Simulation summary

[Te(OH)$_{3}$(H$_{2}$O)$_{2}$]+ in water, distorted square-based pyramidal, singlet spin state
functional: ωB97M-V/SMD//B3LYP-D4 with no outer waters
lowest Wiberg bond order from Te to hydroxide: 0.75
highest Wiberg bond order from Te to hydroxide: 0.77
Wiberg bond order from Te to water: 0.14